- an extra Br atom in amorphous WSi2, in one cell, at the most stable site, with nearby atoms W 2.48, W 2.52, Si 2.81, Si 2.81 Å away, without zero-point energy: PBEsol on rescaled r2SCAN geometries (remark: not checked against measurements; a site's energy may be too low, if the glass itself settled; a most stable site has a host atom moved to another place, and a lower one may have been missed; a learned potential made the glass) ΔE$_{sol}$ per atom from Br$_{2}$(g) at the lowest-energy site 1.03 eV
- an extra O atom in amorphous Cu50Ta50, in one cell, at the most stable site, with nearby atoms Ta 2.08, Ta 2.16, Ta 2.20, Ta 2.20, Ta 2.21 Å away, without zero-point energy: RPBE on rescaled r2SCAN geometries (remark: not checked against measurements; the glass itself settled at a site, which makes this unsure; a most stable site has a host atom moved to another place, and a lower one may have been missed; a learned potential made the glass) incorporation energy per atom at the most stable site (triplet O$_{2}$ gas reference) -3.57 eV
- additional C atom in a-W$_{4}$N, ensemble average over cells, no zero-point contribution: DFT (r2SCAN) (remark: not checked against measurements; the glass itself settled at a site, which makes this unsure; a cell of the glass isn't fully settled; a most stable site has a host atom moved to another place, and a lower one may have been missed; a learned potential made the glass) lowest-energy-site solution energy per atom vs. diamond -0.84 eV
- additional C atom in a-TaN, ensemble average over cells, no zero-point contribution: DFT (r2SCAN) (remark: not checked against measurements; the glass itself settled at a site, which makes this unsure; a most stable site has a host atom moved to another place, and a lower one may have been missed; a learned potential made the glass) lowest-energy-site solution energy per atom vs. diamond -0.99 eV
- additional H atom in a-Ru$_{37}$Ta$_{37}$N$_{26}$, one simulation cell, preferred (lowest-energy) site, with Ru at 1.74 Å, Ru at 1.75 Å and Ta at 2.17 Å, ZPE neglected: RPBE on rescaled r2SCAN geometries (remark: not checked against measurements; a learned potential made the glass) ΔE$_{sol}$ per atom from H$_{2}$(g) at the lowest-energy site -0.01 eV
- additional Cl atom in a-W$_{4}$N, in one cell, at the most stable site, with nearby atoms W 2.38, W 2.38, W 2.55, W 2.57, N 2.64, N 2.68, N 2.69, N 2.70 Å away, without zero-point energy: RPBE on rescaled r2SCAN geometries (remark: not checked against measurements; a learned potential made the glass) ΔE$_{sol}$ per atom from Cl$_{2}$(g) at the lowest-energy site 0.93 eV
- additional N atom in a-Ta$_{75}$Si$_{25}$, one periodic cell, energetically preferred site, d(Ta) = 2.09, 2.11, 2.17, 2.18, 2.26, 2.26 Å, ZPE-uncorrected: RPBE on rescaled r2SCAN geometries (remark: not checked against measurements; a learned potential made the glass) ΔE$_{sol}$ per atom from N$_{2}$(g) at the lowest-energy site -2.23 eV
- additional N atom in a-TiSi, in one cell, at the most stable site, with nearby atoms Si 1.86, Ti 2.00, Ti 2.09, Ti 2.14, Ti 2.17, Ti 2.45 Å away, without zero-point energy: DFT (r2SCAN) (remark: not checked against measurements; a learned potential made the glass) ΔE$_{sol}$ per atom from N$_{2}$(g) at the lowest-energy site -2.04 eV